Computed values

Y3SbS (Cmcm) | r2SCAN+rVV10 | 3p orbital population per S atom (occupied states): 4.5 | occupied S 3p band centre relative to EF: -5.35 eV
Ba3CaTe2O9 (P-3m1) | DFT-r2SCAN | 2p orbital population per O atom (occupied states): 5.1 | occupied O 2p band centre relative to EF: -4.38 eV
Ti2Mn5AlB2 (P4/mbm) | DFT-r2SCAN | 2p orbital population per B atom (occupied states): 2.8 | occupied B 2p band centre relative to EF: -3.79 eV
Ti2CoNiIr2Al2 (P-4m2) | DFT-r2SCAN | 5d orbital population per Ir atom (occupied states): 8.1 | occupied Ir 5d band centre relative to EF: -3.78 eV | 3p orbital population per Al atom (occupied states): 2.5 | occupied Al 3p band centre relative to EF: -4.09 eV
Ra2OsO5(OH) (Cm) | DFT-r2SCAN | 5d orbital population per Os atom (occupied states): 4.9 | DOS-weighted average of E − E_VBM over occupied Os 5d states: -6.32 eV | 2p orbital population per O atom (occupied states): 5.0 | DOS-weighted average of E − E_VBM over occupied O 2p states: -3.62 eV | 1s orbital population per H atom (occupied states): 0.3 | DOS-weighted average of E − E_VBM over occupied H 1s states: -6.95 eV
Zr5SiBi3 (P63/mcm) | DFT-r2SCAN | 4d orbital population per Zr atom (occupied states): 3.3 | occupied Zr 4d band centre relative to EF: -2.32 eV | 3p orbital population per Si atom (occupied states): 2.9 | occupied Si 3p band centre relative to EF: -3.35 eV | 6s orbital population per Bi atom (occupied states): 1.6 | occupied Bi 6s band centre relative to EF: -12.08 eV
Na2CaLaF8 (Pmmm) | DFT-r2SCAN | 5d orbital population per La atom (occupied states): 0.9 | occupied La 5d band centre relative to EF: -2.10 eV | 4f orbital population per La atom (occupied states): 0.2 | occupied La 4f band centre relative to EF: -1.22 eV | 2p orbital population per F atom (occupied states): 5.6 | occupied F 2p band centre relative to EF: -1.37 eV
Sc5Sb4Te (Immm) | r2SCAN+rVV10 | 5s orbital population per Te atom (occupied states): 1.7 | occupied Te 5s band centre relative to EF: -12.62 eV | 5p orbital population per Te atom (occupied states): 4.7 | occupied Te 5p band centre relative to EF: -4.25 eV
La3Ge5 (P-62c) | DFT-r2SCAN | 4p orbital population per Ge atom (occupied states): 2.7 | occupied Ge 4p band centre relative to EF: -2.72 eV
V3Ru4Ge (Pmmm) | DFT-r2SCAN | 4p orbital population per Ge atom (occupied states): 2.8 | occupied Ge 4p band centre relative to EF: -5.06 eV
Zr5Bi3S (P63/mcm) | DFT-r2SCAN | 3p orbital population per S atom (occupied states): 4.5 | occupied S 3p band centre relative to EF: -5.89 eV
HfAuB (Cmcm) | DFT-r2SCAN | 5d orbital population per Hf atom (occupied states): 3.1 | occupied Hf 5d band centre relative to EF: -3.27 eV | 5d orbital population per Au atom (occupied states): 9.5 | occupied Au 5d band centre relative to EF: -5.33 eV | 2p orbital population per B atom (occupied states): 2.6 | occupied B 2p band centre relative to EF: -4.35 eV
C20H28N6O6S2 (P-1) | r2SCAN+rVV10 | 2p orbital population per C atom (occupied states): 2.8 | DOS-weighted average of E − E_VBM over occupied C 2p states: -4.70 eV | 1s orbital population per H atom (occupied states): 0.6 | DOS-weighted average of E − E_VBM over occupied H 1s states: -6.43 eV | 2p orbital population per O atom (occupied states): 4.8 | DOS-weighted average of E − E_VBM over occupied O 2p states: -3.64 eV
Ag4Al3 (P-1) | DFT-r2SCAN | 4d orbital population per Ag atom (occupied states): 9.8 | occupied Ag 4d band centre relative to EF: -5.77 eV | 3p orbital population per Al atom (occupied states): 2.5 | occupied Al 3p band centre relative to EF: -4.04 eV
YAg3 (Pmmn) | DFT-r2SCAN | 4d orbital population per Y atom (occupied states): 2.3 | occupied Y 4d band centre relative to EF: -2.29 eV | 4d orbital population per Ag atom (occupied states): 9.8 | occupied Ag 4d band centre relative to EF: -5.05 eV
Ag6InAl2 (C2/c) | DFT-r2SCAN | 4d orbital population per Ag atom (occupied states): 9.8 | occupied Ag 4d band centre relative to EF: -5.57 eV | 5s orbital population per In atom (occupied states): 1.3 | occupied In 5s band centre relative to EF: -5.98 eV | 5p orbital population per In atom (occupied states): 2.5 | occupied In 5p band centre relative to EF: -3.65 eV
LaNb3O9 (P21/m) | DFT-r2SCAN | 5d orbital population per La atom (occupied states): 1.0 | DOS-weighted average of E − E_VBM over occupied La 5d states: -2.59 eV | 4f orbital population per La atom (occupied states): 0.2 | DOS-weighted average of E − E_VBM over occupied La 4f states: -1.57 eV | 4d orbital population per Nb atom (occupied states): 2.5 | DOS-weighted average of E − E_VBM over occupied Nb 4d states: -3.39 eV
C14H13AgN2O10 (P-1) | r2SCAN+rVV10 | 2p orbital population per N atom (occupied states): 3.4 | DOS-weighted average of E − E_VBM over occupied N 2p states: -4.79 eV | 1s orbital population per H atom (occupied states): 0.5 | DOS-weighted average of E − E_VBM over occupied H 1s states: -6.98 eV
CuSeS (Pmn21) | DFT-r2SCAN | 3d orbital population per Cu atom (occupied states): 9.6 | occupied Cu 3d band centre relative to EF: -2.77 eV | 4p orbital population per Se atom (occupied states): 4.3 | occupied Se 4p band centre relative to EF: -4.01 eV | 3p orbital population per S atom (occupied states): 4.5 | occupied S 3p band centre relative to EF: -4.33 eV
Cs2Co2PdSe4 (Fmmm) | r2SCAN+rVV10 | 5p orbital population per Cs atom (occupied states): 6.0 | DOS-weighted average of E − E_VBM over occupied Cs 5p states: -9.10 eV | 3d orbital population per Co atom (occupied states): 7.7 | DOS-weighted average of E − E_VBM over occupied Co 3d states: -1.71 eV | 4d orbital population per Pd atom (occupied states): 9.1 | DOS-weighted average of E − E_VBM over occupied Pd 4d states: -2.98 eV
Ca2Pd6Te (C2/m) | DFT-r2SCAN | 4d orbital population per Pd atom (occupied states): 9.4 | occupied Pd 4d band centre relative to EF: -2.72 eV | 5s orbital population per Te atom (occupied states): 1.7 | occupied Te 5s band centre relative to EF: -12.89 eV | 5p orbital population per Te atom (occupied states): 4.2 | occupied Te 5p band centre relative to EF: -5.07 eV
CePtGe (Pmmn) | DFT-r2SCAN | 4s orbital population per Ge atom (occupied states): 1.4 | occupied Ge 4s band centre relative to EF: -8.79 eV | 4p orbital population per Ge atom (occupied states): 2.8 | occupied Ge 4p band centre relative to EF: -2.96 eV
MnRh3 (Cmmm) | DFT-r2SCAN | 3d orbital population per Mn atom (occupied states): 5.5 | occupied Mn 3d band centre relative to EF: -2.98 eV | 4d orbital population per Rh atom (occupied states): 8.3 | occupied Rh 4d band centre relative to EF: -2.87 eV
ordered Y4Sn0.5Ge2.5 (I-4) | DFT-r2SCAN | 4d orbital population per Y atom (occupied states): 2.0 | occupied Y 4d band centre relative to EF: -2.35 eV | 5s orbital population per Sn atom (occupied states): 1.3 | occupied Sn 5s band centre relative to EF: -7.60 eV | 5p orbital population per Sn atom (occupied states): 3.2 | occupied Sn 5p band centre relative to EF: -2.14 eV
MgRh5 (Cm) | DFT-r2SCAN | 4d orbital population per Rh atom (occupied states): 8.3 | occupied Rh 4d band centre relative to EF: -2.90 eV
LaPd3Si (Imma) | DFT-r2SCAN | 5d orbital population per La atom (occupied states): 1.8 | occupied La 5d band centre relative to EF: -2.95 eV | 4f orbital population per La atom (occupied states): 0.2 | occupied La 4f band centre relative to EF: -2.41 eV | 4d orbital population per Pd atom (occupied states): 9.3 | occupied Pd 4d band centre relative to EF: -3.51 eV
Sr5Sn2P6 (Pbam) | r2SCAN+rVV10 | 5s orbital population per Sn atom (occupied states): 1.3 | DOS-weighted average of E − E_VBM over occupied Sn 5s states: -8.34 eV | 5p orbital population per Sn atom (occupied states): 2.4 | 3p orbital population per P atom (occupied states): 4.4 | DOS-weighted average of E − E_VBM over occupied P 3p states: -1.86 eV
brannerite-type UTi2O6 | r2SCAN+U | 6d orbital population per U atom (occupied states): 1.3 | DOS-weighted average of E − E_VBM over occupied U 6d states: -5.23 eV | 5f orbital population per U atom (occupied states): 2.7 | DOS-weighted average of E − E_VBM over occupied U 5f states: -1.12 eV | 3d orbital population per Ti atom (occupied states): 1.9 | DOS-weighted average of E − E_VBM over occupied Ti 3d states: -5.24 eV
La6AgGa (I4/mmm) | DFT-r2SCAN | 4s orbital population per Ga atom (occupied states): 1.2 | occupied Ga 4s band centre relative to EF: -5.92 eV | 4p orbital population per Ga atom (occupied states): 2.1 | occupied Ga 4p band centre relative to EF: -1.34 eV
CaScTiPt2 (I-4m2) | DFT-r2SCAN | 3d orbital population per Sc atom (occupied states): 1.9 | occupied Sc 3d band centre relative to EF: -2.44 eV | 3d orbital population per Ti atom (occupied states): 2.9 | occupied Ti 3d band centre relative to EF: -1.91 eV | 5d orbital population per Pt atom (occupied states): 9.0 | occupied Pt 5d band centre relative to EF: -3.99 eV
La5Au2In (I4/mcm) | DFT-r2SCAN | 5d orbital population per La atom (occupied states): 2.2 | occupied La 5d band centre relative to EF: -1.55 eV | 4f orbital population per La atom (occupied states): 0.1 | occupied La 4f band centre relative to EF: -1.31 eV | 5d orbital population per Au atom (occupied states): 9.5 | occupied Au 5d band centre relative to EF: -5.00 eV
Zr6RhZn (R-3) | DFT-r2SCAN | 4d orbital population per Zr atom (occupied states): 3.2 | occupied Zr 4d band centre relative to EF: -1.51 eV | 4d orbital population per Rh atom (occupied states): 8.2 | occupied Rh 4d band centre relative to EF: -2.89 eV | 3d orbital population per Zn atom (occupied states): 9.9 | occupied Zn 3d band centre relative to EF: -6.91 eV